{"formula": "B2 IrAl", "sg": "Pm-3m", "case": "Li substituting for Ir, 1 in 16", "xc": "BLYP", "density of states within about 0.4 eV of the Fermi level [states/eV per atom]": 0.192}